DFT results

Task: estimate the r2SCAN result for Sb migration by the vacancy mechanism in Hf in P63/mmc (on Hf's site, paired with a vacancy of Hf).
Answer: local magnetic moment on Sb in the most stable configuration 0 μ_B, defect-induced volume change upon relaxation, lowest-energy state -10.6 Å3 and shortest Sb–Hf interatomic distance in the most stable configuration 3.08 Å